First-principles data

Calculations on V3Rh5 in Amm2 with DFT (r2SCAN) yield a maximum on-site magnetic moment of 1.34 Bohr magnetons, a Js of 0.00 T, an absolute spin polarisation at the Fermi level of 0.00 % and an E(lowest non-FM order) − E(FM) of -32 meV per magnetic atom.